Simulation summary

Formula; System; Method; Remark; ΔETS vs. neutral site + NH₃(g) [eV]
a regular Si-O bond near the interface of amorphous HfO2 on amorphous SiO2; 1.3 Å into the amorphous SiO2 from interface 1, total charge 0, reaction: among the atoms of Si-O + NH3, a step that breaks Hf-O, Hf-O, Si-O, Si-N and N-H and forms Si-N and O-H; HSE; "one path at one site in one model; a more direct path may be much lower; may include a change elsewhere in the stack; not checked against measurements"; 1.90